DFT results

With r²SCAN, we obtain for silicon disulfide (P2$_{1}$/c) (remark: doubtful: it includes the strain energy of another functional's geometry) a relative energy vs. the Ibam polymorph of 0.690 meV/atom.